Relaxed structures from a DFT study of perovskite SrZrO3 with 1 Zn for Zr and 2 La for Sr in 8 formula units; lowest arrangement found, stress-free

They can include metastable forms, forms that only their symmetry keeps from distorting, and reference structures, such as a clean host or a free molecule. Many lattices were held, and may come from another functional. Learned potentials proposed many of the starting structures, and made any amorphous part.

A crystal, started in the perovskite structure (2 La, 24 O, 6 Sr, 1 Zn and 7 Zr atoms), loosely relaxed in PBEsol with the lattice free:
40
Lattice="8.1644 -0.0109 -0.0611 -0.0109 8.1444 0.0117 -0.0611 0.0117 8.1505" pbc="T T T"
O 6.522 1.804 0.039
O 1.674 2.439 0.031
O 1.669 5.691 0.018
O 6.534 6.378 0.008
Sr 3.939 4.047 0.095
La 7.977 4.019 0.117
O 5.919 4.085 1.581
O 4.066 1.703 1.715
O 4.074 6.46 1.687
O 1.553 0.011 1.811
Zr 6.094 2.023 2.028
Zr 6.091 6.121 2.038
Zr 2.039 2.036 2.069
Zr 2.032 6.123 2.073
O 2.472 4.079 2.299
O 0.001 2.485 2.397
O -0.013 5.65 2.407
O 6.343 8.137 2.452
Sr 4.216 0.084 4.002
O 5.873 2.459 4.024
Sr 0.111 0.062 4.061
O 2.333 1.705 4.083
O 5.835 5.696 4.069
O 2.346 6.501 4.096
Sr 3.982 4.014 4.32
La 7.852 3.964 4.274
O 1.722 4.1 5.682
O 0.007 1.839 5.778
O -0.028 6.403 5.78
O 5.774 8.133 5.906
Zn 6.074 2.038 6.118
Zr 2.016 2.05 6.137
Zr 1.995 6.134 6.133
Zr 6.069 6.153 6.116
O 4.013 2.358 6.419
O 6.56 4.13 6.365
O 4.037 5.787 6.428
O 2.207 0.011 6.562
Sr -0.007 0.102 7.931
Sr 4.284 0.128 7.95

A crystal, started in the perovskite structure (2 La, 24 O, 6 Sr, 1 Zn and 7 Zr atoms), loosely relaxed in PBEsol with the lattice free:
40
Lattice="8.1658 -0.0582 0.0058 -0.0582 8.1618 -0.0094 0.0058 -0.0094 8.1321" pbc="T T T"
O 5.801 1.81 0.038
O 2.203 2.519 0.009
O 6.317 6.447 0.012
O 2.268 8.126 1.61
O -0.005 1.76 1.653
O 6.514 4.032 1.713
O 4.032 5.713 1.69
Zr 2.027 1.994 2.031
Zr 6.092 1.97 2.033
Zr 1.99 6.095 2.027
Zr 6.06 6.072 2.028
O 4.057 2.312 2.35
O 1.62 4.045 2.443
O 5.759 8.097 2.392
O 8.112 6.327 2.462
O 6.541 2.289 4.035
Sr 4.024 0.188 4.149
O 1.786 1.6 4.057
Sr 3.898 4.106 4.101
La 7.951 4.136 4.116
O 5.877 5.577 4.06
O 2.435 6.327 4.063
Sr 7.908 0.106 4.17
O 1.625 4.056 5.72
O -0.038 6.375 5.691
O 4.037 2.301 5.824
O 5.786 8.066 5.772
Zr 2.046 1.992 6.092
Zn 6.097 1.963 6.098
Zr 1.994 6.095 6.094
Zr 6.061 6.089 6.096
O 6.523 4.073 6.416
O 4.026 5.735 6.423
O 0.032 1.793 6.467
O 2.265 8.113 6.473
La -0.01 3.766 8.039
Sr 4.306 3.838 8.029
O 1.479 5.751 8.124
Sr 4.214 8.044 8.053
Sr 0.06 8.081 8.076

A crystal, started in the perovskite structure (2 La, 24 O, 6 Sr, 1 Zn and 7 Zr atoms), relaxed in PBEsol with the lattice free:
40
Lattice="8.139 -0.0131 -0.0075 -0.0131 8.1623 0.0622 -0.0075 0.0622 8.1602" pbc="T T T"
Sr 4.145 0.203 0.034
O 2.284 2.393 0.023
O 5.873 2.396 0.048
O 1.609 5.698 0.045
O 6.464 5.703 0.046
Sr 4.087 4.124 0.161
O 4.05 6.331 1.609
O -0.006 2.542 1.808
O 6.444 8.131 1.782
O 1.61 8.152 1.796
Zr 2.028 2.02 2.045
Zr 6.078 2.006 2.04
Zr 2.02 6.102 2.086
Zr 6.073 6.098 2.082
O 4.048 1.613 2.265
O 2.363 4.068 2.436
O 5.78 4.071 2.428
O 8.114 5.779 2.573
O 6.495 1.812 4.044
Sr 8.083 8.058 3.99
O 1.611 1.802 4.085
La 8.034 3.805 4.056
O 5.737 6.438 4.111
O 2.376 6.473 4.128
Sr 4.162 0.178 4.332
Sr 4.102 4.196 4.268
O 4.031 2.285 5.797
O 1.6 4.113 5.811
O 6.525 4.15 5.825
O -0.012 6.538 5.93
Zr 2.048 2.046 6.128
Zn 6.075 2.028 6.126
Zr 2.014 6.154 6.158
Zr 6.068 6.17 6.155
O 4.039 5.711 6.398
O 0.021 1.922 6.533
O 5.785 8.145 6.49
O 2.324 8.178 6.528
La 8.011 3.888 7.895
Sr 8.06 8.084 8.022

A crystal, started in the perovskite structure (2 La, 24 O, 6 Sr, 1 Zn and 7 Zr atoms), relaxed in r2SCAN+rVV10 with the lattice free:
40
Lattice="8.1645 -0.0127 -0.007 -0.0127 8.1816 0.05 -0.007 0.05 8.1804" pbc="T T T"
Sr 4.159 0.2 0.025
O 2.279 2.395 0.022
O 5.9 2.383 0.044
O 1.621 5.714 0.035
O 6.48 5.728 0.036
Sr 4.103 4.122 0.139
O 4.063 6.348 1.609
O -0.006 2.53 1.82
O 6.459 8.148 1.783
O 1.623 8.169 1.785
Zr 6.096 2.007 2.044
Zr 2.037 2.02 2.05
Zr 2.03 6.117 2.083
Zr 6.088 6.113 2.077
O 4.061 1.623 2.266
O 2.365 4.075 2.433
O 5.799 4.079 2.413
O 8.14 5.792 2.556
Sr 8.104 8.082 4.004
O 1.639 1.791 4.094
O 6.493 1.817 4.055
La 8.059 3.827 4.074
O 5.761 6.439 4.111
O 2.379 6.484 4.128
Sr 4.175 0.171 4.333
Sr 4.119 4.182 4.273
O 4.045 2.277 5.835
O 1.629 4.114 5.816
O 6.52 4.146 5.839
O -0.011 6.517 5.925
Zr 2.056 2.04 6.143
Zn 6.095 2.024 6.14
Zr 2.024 6.16 6.163
Zr 6.086 6.177 6.161
O 4.053 5.736 6.408
O 0.02 1.925 6.524
O 2.317 8.187 6.533
O 5.821 8.157 6.484
La 8.04 3.894 7.928
Sr 8.083 8.105 8.034

A crystal, started in the perovskite structure (2 La, 24 O, 6 Sr, 1 Zn and 7 Zr atoms), relaxed in LDA with the lattice free:
40
Lattice="8.068 -0.0155 -0.0082 -0.0155 8.0931 0.0639 -0.0082 0.0639 8.0935" pbc="T T T"
Sr 4.115 0.214 0.031
O 2.257 2.387 0.024
O 5.817 2.372 0.042
O 1.584 5.643 0.045
O 6.416 5.655 0.045
Sr 4.051 4.089 0.169
O 4.012 6.286 1.574
O 8.059 2.515 1.795
O 1.574 8.083 1.775
O 6.401 8.061 1.764
Zr 2.01 2 2.03
Zr 6.024 1.985 2.024
Zr 6.016 6.047 2.064
Zr 2.003 6.055 2.07
O 4.01 1.578 2.245
O 2.352 4.034 2.427
O 5.713 4.034 2.409
O 8.041 5.725 2.56
O 6.428 1.786 4.018
La 7.963 3.772 4.026
Sr 8.007 7.985 3.95
O 1.595 1.775 4.053
O 2.367 6.432 4.095
O 5.673 6.387 4.077
Sr 4.068 4.164 4.245
Sr 4.131 0.187 4.305
O 4.003 2.265 5.757
O 1.589 4.078 5.755
O 6.456 4.108 5.777
O -0.014 6.481 5.87
Zr 2.03 2.029 6.079
Zn 6.022 2.012 6.077
Zr 1.998 6.103 6.109
Zr 6.011 6.117 6.106
O 4.003 5.653 6.353
O 5.734 8.083 6.44
O 0.013 1.904 6.472
O 2.305 8.109 6.493
La 7.943 3.854 7.833
Sr 7.986 8.007 7.949
